| compound | symmetry | theory | remark | E_f [eV per atom] |
|---|---|---|---|---|
| AuInNi | Imma, no. 74 | SevenNet-0 (machine-learned potential) | doubtful: it relaxed to a cell whose proportions differ from the given one's by over 8% | -0.13 |
| CdCu4Zr | F-43m, no. 216 | SCAN | doubtful: it includes the strain energy of another functional's geometry | -0.19 |